{"formula": "Zr3TiV2Ge4", "sg": "Amm2", "xc": "GGA-PBEsol", "formation energy [eV per atom]": -0.7}
{"formula": "LaPdSb₂", "sg": "P4/nmm", "xc": "HSE", "formation energy [eV per atom]": -1.1}